DFT results

At the DFT (r2SCAN) level, SnCu₂Ag (space group R3m) shows an average volume per atom of 15.8 Å³ per atom.